crystal; symmetry; case; functional; remark; result
amorphous In-Ga-Zn oxide (In:Ga:Zn = 1:1:2); -; O atom (bonded to 1 In, 1 Ga and 1 Zn at 1.84 to 2.25 Å), defect-free, quenched sample 4; HSE06 on r2SCAN geometries; "such values missed their lab check; a learned potential made the glass"; ¹⁷O QCC (C_Q) 3.91 MHz
gaseous SiH3(dmae); -; dmae: 2-dimethylaminoethoxo; PBE0-D3(BJ); -; "μ 3.39 D; energy of the highest-lying occupied molecular orbital -6.74 eV; theoretical E_LUMO − E_HOMO 6.44 eV; zero-point energy (ZPE) 448.3 kJ/mol; standard entropy S° at 298 K 390 J/(mol K); harmonic frequency of the strongest IR band 2196 cm⁻¹"
beta-Si3N4 (0001) (clean surface); -; "C atom (in C5H7O2; bonded to 3 H and C; one of 2 alike) of reacted acetylacetone (enol) (split into C5H7O2 (on N and Si) and H (on N)), θ = 0.67 nm⁻²"; PBEsol ΔSCF on r2SCAN+rVV10 geometries; "not checked against measurements; the surface is metastable, as it has a lower form; other products may be lower"; ΔBE(C 1s) vs. C bonded to 3 H and C in Hacac(g) (heavy neighbor at 1.49 Å) -1.09 eV
interstitial Na in amorphous Al2O3; -; in charge state +1, mean value across supercells; DFT-r2SCAN; "not checked against measurements; a learned potential made the glass; a lower path may be missing"; overall barrier to travel 10 Å from the most stable position 2.84 eV
MgO; Fm-3m; (210) surface, 15.9 Å slab, cut between atomic planes 0.94 Å apart, with Mg and O outermost on both sides, reconstructed in a cell of 4.20 × 9.38 Å, for the O atom 0.92 Å below the outermost atom; DFT-r2SCAN; -; "net Bader charge -1.67 e; shortest oxygen-magnesium distance 1.986 angstrom"
methylated amorphous SiO2 with 2.8 Si-CH3/nm² and 1.4 OH/nm² (model of SiOCH); -; "tetrakis(dimethylamido)hafnium adsorbed on a full inhibitor layer of butylphosphonic acid (bound by BuPO3H2 + OH* → PC4H10O3* + H2O; 0.7 per nm²), 1.45 nm² of surface per supercell"; rev-vdW-DF2//r2SCAN+rVV10; "not checked against measurements; one patch of a glass that a learned potential made; the slab may have a lower form"; E_ads of the molecule (negative = bound) -0.69 eV
zinc blende Si0.5Ge0.5; -; point defect Si_i, an ordered alloy, charge +1, spin 1/2, about C1 symmetry, nucleus: Si with 4 Si at 2.34 to 2.41 Å and 1 Ge at 2.74 Å, part of the defect, 2.41 Å from the atom with the most spin; DFT-HSE06; "this charge is never the stable one; sensitive to the k-mesh; the isotropic part lacks core polarization"; "isotropic HFCC of ²⁹Si 6.57 MHz; ²⁹Si anisotropic hyperfine parameter b (with A∥ = a + 2b) 1.78 MHz"
molecular O2 trapped interstitially in an amorphous In/Ga/Zn oxide, In:Ga:Zn = 3:1:2; -; at a site beside a void where it rests at charge 0 as a triplet O2 molecule, with O bonded to In at 2.64 Å, and O bonded to In at 2.53 Å, In at 2.59 Å, Fermi level at the conduction band minimum, against O2 gas; HISS; "a learned potential made the glass; not checked against measurements, and a related check on crystals missed; without dispersion; one site in one model"; "ΔEf (charge 0) 2.15 eV; ΔEf (charge -1) 0.39 eV; ΔEf (charge -2) -0.83 eV"
gaseous GaMe(OEt)⁺; -; singlet, cation of: ethoxo(methyl)gallium; ωB97X-D3(BJ); -; "Ga–C distance (center to ligand) 1.903 angstrom; distance between Ga and O 1.705 angstrom; angle subtended at Ga by C and O 173 degrees"
2×1-reconstructed Si(001) with all other surface sites terminated by H; -; reaction SiF4(g) → SiF3* + F* (dissociative adsorption) at the two atoms of one dimer (bare Si and bare Si), simulation box cross-sectional area: 2.36 nm2; r2SCAN+rVV10; -; "change in the slab's outward dipole per supercell on going from the initial surface to the saddle point -0.28 e Å; Hirshfeld atomic charge q of the F reaction center at the transition state -0.11 e; change in the cell's outward dipole (with the products adsorbed, from the surface before the step) -0.34 e Å"
the gas-phase dissociation Co(SiH3)(CO) → Co(CO) + SiH3; -; -; PBE0-D3(BJ)//ωB97X-D3(BJ); not checked against measurements; bond strength (BDE, 0 K) 2.74 eV
reduced-density amorphous InGaZnO4 (ρ = 4.75 g cm⁻³); -; O atom (neighbours Ga at 1.86 Å (which has 4 O), Ga at 1.86 Å (4 O), Zn at 2.03 Å (4 O)), melt-quench model no. 3, without defects, 1 eV smearing, energy calibration from the experimental ZnO peak position; r2SCAN with half a core hole; "not checked against measurements; a learned potential made the glass"; absorption cross-section at the only O K-edge peak 1.28 Mb
amorphous Al2O3 surface with an OH density of 7.2 nm⁻²; -; "reaction Ru(tmm)(CO)3 → Ru(tmm)(CO)2* + CO (Ru(tmm)(CO)3 = tricarbonyl(trimethylenemethane)ruthenium) at a full inhibitor layer of (dimethylamino)trimethylsilane (bound by SiMe3(NMe2) + H* → SiC3H9* + C2H7N; 2.7 per nm²), 10 Pa gas pressure, 1.11 nm² cell"; transition-state theory on optB88-vdW//r2SCAN+rVV10; "not checked against measurements; a higher saddle may lie on the way; from a constrained structure, not a true saddle; one patch of a glass that a learned potential made; the slab has a lower form; with estimated vibrations"; "common logarithm of the net per-site reaction rate in s⁻¹ at 150 °C, competition from other reactions ignored -29.9; common logarithm of the net per-site reaction rate in s⁻¹ at 250 °C, competition from other reactions ignored -24.3; common logarithm of the net per-site reaction rate in s⁻¹ at 350 °C, competition from other reactions ignored -20.4"
gaseous Ge(vinyl); -; name: vinylgermanium; B2GP-PLYP-D3(BJ)//ωB97X-D3(BJ); not checked against measurements; "vertical ionization energy 6.93 eV; AIE 6.80 eV; vertical first electron affinity 0.84 eV; EA (adiabatic) 0.99 eV; vertical detachment energy of the anion 0.98 eV"
O-adsorbed fcc Cu(110), 1 O atom per simulation cell; -; surface area per cell: 108 Å²; LAK + Boltzmann transport; the same calculation in r2SCAN missed its lab check; "fraction of drift momentum lost in surface scattering, 1 - p (0 if specular) 0.398; direction-averaged (ρ − ρ_bulk)·d per surface of a thick film 5.24 μΩ cm nm; thickness-normalized surface resistivity contribution, Δρ·t per surface, thick film, [1-10] current direction 4.50 μΩ cm nm; thickness-normalized surface resistivity contribution, Δρ·t per surface, thick film, [001] current direction 6.00 μΩ cm nm; diffuse electron scattering cross section per defect 31.2 Å²; resistivity-thickness product increment from surface defects, per unit areal density (1 nm⁻²), referenced to the clean surface 4.11 μΩ cm nm"
monoclinic HfO2; P2_1/c, no. 14; point defect C_O, charge +1, spin 1/2, on the O site with 3 Hf at a mean 2.08 Å, about C1 symmetry, nucleus: O with 4 Hf at 2.12 to 2.24 Å, 2.68 Å from the atom with the most spin; DD-PBE0 on HSE06 geometries; -; "isotropic ¹⁷O HFCC -5.63 MHz; oxygen-17 anisotropic hyperfine constant b, defined by A∥ = a + 2b -2.04 MHz; ¹⁷O CQ -0.85 MHz; local spin population from Voronoi analysis 0.014 electrons"
an O vacancy with added 2 H near the interface of HfO2 on Si(001); -; 0.3 Å into the amorphous HfO2 from interface 1, the upper (001) face of Si against HfO2; DFT-HSE06; "one site in one model; this method missed its lab check"; one third of the trace of the 29Si hyperfine tensor A, atom with the most spin, charge state +1 -238.3 MHz
Σ49 (9-14)[11-2] symmetric tilt grain boundary in fcc Ir; -; -; r2SCAN + Landauer transport; this method missed its lab check; "area-specific resistance 0.626 fΩ m²; mean electron reflectance 56.1 %; Landauer G/A 0.8961 ×10¹⁵ S/m²"
isolated Li atom on substrate-free 1H-WSe2 single layer with a through-thickness Se divacancy, one Se atom missing from each face at the same lateral site; -; where the adatom comes to rest; r2SCAN+rVV10; -; "QTAIM charge of Li 0.91 e; Hirshfeld moment on Li 0.01 μ_B; total spin magnetic moment 1 μ_B; r_min(Li–W) 2.92 angstrom"
gaseous C2HF3; -; name: trifluoroethylene; ωB97M-V//ωB97X-D3(BJ); the ion is at best metastable; EA (adiabatic) -0.60 eV
As on S's site in free-standing monolayer 2H-MoS2; -; -; DFT-HSE06; "a lower bound, as the guest's own compounds aren't counted; not checked against measurements"; "Mo-rich formation energy for charge state q = 0, with arsenic supplied from solid As 0.78 eV; S-rich formation energy for charge state q = 0, with arsenic supplied from solid As 2.24 eV"
H interstitial in an amorphous Ga-Zn mixed oxide (Ga:Zn = 1:5 by moles of metal); -; sample average; DFT-r2SCAN; "a learned potential made the glass; not checked against measurements; the RPA puts such levels lower in energy; some of its traps are shallow in r2SCAN, and may ionise in a larger cell"; defect level +1/-1 below EC (positive = below the CBM), with each charge state at its minimum-energy site -0.65 eV
gaseous SiH(SH); -; name: hydrido(sulfanyl)silicon; binary-encounter-Bethe (BEB) theory on Hartree-Fock orbitals with an ωB97M-V threshold; not checked against measurements; "electron-impact total ionization cross section (TICS) at 10 eV 0.206 Å²; electron-impact total ionization cross section (TICS) at 12 eV 0.870 Å²; electron-impact total ionization cross section (TICS) at 15 eV 2.22 Å²; electron-impact total ionization cross section (TICS) at 20 eV 4.30 Å²; electron-impact total ionization cross section (TICS) at 30 eV 6.73 Å²; electron-impact total ionization cross section (TICS) at 50 eV 8.12 Å²"
InP; -; point defect Rh_In, best-case growth conditions for incorporation, μ_Rh = -1.11 eV and μ_In = -0.14 eV with the elemental standard states as zero; r2SCAN+rVV10 with HSE06 band edges; not checked against measurements; "defect formation energy at the valence band maximum (q = +2) 1.97 eV; defect formation energy at the valence band maximum (q = +1) 2.17 eV; defect formation energy at the valence band maximum (q = 0) 2.83 eV; defect formation energy at the valence band maximum (q = -1) 3.77 eV; defect formation energy at the valence band maximum (q = -2) 5.27 eV; defect formation energy at the valence band maximum (q = -3) 7.38 eV"